r2SCAN+rVV10 predicts that Ga2HgS3Te (P1, #1) has a volume of 25 Å³/atom.